Calculated properties

compound, space group, system, functional, formation energy [eV per atom]
Nb3Te2S2, P63/m, randomly mixed alloy, r²SCAN+rVV10, -0.88
Sc0.492Y0.508N, Fm-3m, randomly mixed alloy, DFT (r2SCAN), -2.00
MnPt0.75Rh0.25, P4/mmm, randomly mixed alloy, DFT (r2SCAN), -0.69
Ga2Se5, C2/m, -, r²SCAN+rVV10, -0.46